Calculated properties

formula	symmetry	case	theory	result
orthorhombic Ni-Ru-Al compound Ni<sub>4</sub>Ru<sub>3</sub>Al	Pmmm, orthorhombic	biaxial ε<sub>∥</sub> = -0.75%, (001) plane	PET-OMAD-S (machine-learned potential)	E<sub>strain</sub> 1.448 meV atom⁻¹; avg. in-plane stress (+ = tension) -2.644 GPa
monoclinic C<sub>2</sub>H<sub>2</sub>N<sub>4</sub>O<sub>12</sub>	P2<sub>1</sub>/c, monoclinic	biaxial ε<sub>∥</sub> = +2.4%, (010) plane	rVV10	E<sub>strain</sub> 0.834 meV atom⁻¹; avg. in-plane stress (+ = tension) 0.496 GPa
orthorhombic In<sub>7</sub>GaP<sub>2</sub>As<sub>6</sub>	Pmm2, orthorhombic	biaxial ε<sub>∥</sub> = +2%, (001) plane	GAM	E<sub>strain</sub> 4.796 meV atom⁻¹; avg. in-plane stress (+ = tension) 1.338 GPa
Pd2Pt6In	Imm2	+2.25% biaxial strain in the (100) plane	SevenNet-l3i5 (machine-learned potential)	E<sub>strain</sub> 7.107 meV atom⁻¹; avg. in-plane stress (+ = tension) 2.957 GPa
monoclinic Nb-W-Ag-Al compound NbW<sub>2</sub>AgAl<sub>5</sub>	C2, monoclinic	biaxial ε<sub>∥</sub> = -0.5%, (100) plane	MACE-MPA-0 (machine-learned potential)	E<sub>strain</sub> -0.119 meV atom⁻¹; avg. in-plane stress (+ = tension) -0.111 GPa
cubic Ta<sub>3</sub>VC<sub>4</sub> (tantalum vanadium carbide)	Pm-3m, cubic	[001] axis strained uniaxially by +0.8%	PET-OMat-S (machine-learned potential)	E<sub>strain</sub> 1.171 meV atom⁻¹; uniaxial normal stress (compression negative) 4.357 GPa
triclinic C<sub>3</sub>H<sub>5</sub>N<sub>9</sub>	P-1, triclinic	biaxial ε<sub>∥</sub> = +1.5%, (001) plane	rVV10	E<sub>strain</sub> 0.609 meV atom⁻¹; avg. in-plane stress (+ = tension) 0.643 GPa
Co4PdCu	P-6	-0.8% uniaxial strain along [11-20]	EAM (force field)	E<sub>strain</sub> 0.332 meV atom⁻¹; uniaxial normal stress (compression negative) -1.112 GPa
rhombohedral Co-Ag compound Co<sub>4</sub>Ag<sub>3</sub>	R-3m, rhombohedral	[11-20] axis strained uniaxially by +0.75%	PET-OMat-S (machine-learned potential)	E<sub>strain</sub> 0.336 meV atom⁻¹; uniaxial normal stress (compression negative) 1.004 GPa
hexagonal Ce-Rh-In compound CeRhIn	P-62m, hexagonal	biaxial ε<sub>∥</sub> = -0.75%, (0001) plane	PET-OMat-S (machine-learned potential)	E<sub>strain</sub> 0.882 meV atom⁻¹; avg. in-plane stress (+ = tension) -0.844 GPa
tetragonal MgIn<sub>2</sub>SiN<sub>4</sub>	I-42m, tetragonal	biaxial ε<sub>∥</sub> = +0.8%, (001) plane	MACE-MPA-0+D3(BJ) (machine-learned potential)	E<sub>strain</sub> 0.817 meV atom⁻¹; avg. in-plane stress (+ = tension) 1.253 GPa
tetragonal Fe-Co-Ni compound Fe<sub>3</sub>Co<sub>3</sub>Ni	I4mm, tetragonal	biaxial ε<sub>∥</sub> = +1.2%, (110) plane	EAM (force field)	E<sub>strain</sub> 0.652 meV atom⁻¹; avg. in-plane stress (+ = tension) 0.672 GPa